Within DFT (PBEsol), ZrHf2Ba3O9 (space group P-3m1) is found to have a volume of 14.5 Å^3/atom.